Calculated properties

HSE06 gives Mg_{Ge} in zinc-blende GeSi (F-43m, #216) a distance from the Mg atom to its nearest neighbour, Si (charge 0) of 2.47 Å, a displacement of the Mg atom from the lattice site (charge 0) of 0.11 Å, a distance from the Mg atom to its nearest neighbour, Si (charge -1) of 2.47 Å, a displacement of the Mg atom from the lattice site (charge -1) of 0.11 Å, a distance from the Mg atom to its nearest neighbour, Si (charge -2) of 2.44 Å and a displacement of the Mg atom from the lattice site (charge -2) of 0.09 Å.
DD-RSH-CAM predicts that Mg_{Ge} in GeSi₃ (P-4m2, #115) (alloy with ordered site occupancies) has a distance from the Mg atom to its nearest neighbour, Si (charge 0) of 2.49 Å and a displacement of the Mg atom from the lattice site (charge 0) of 0.04 Å.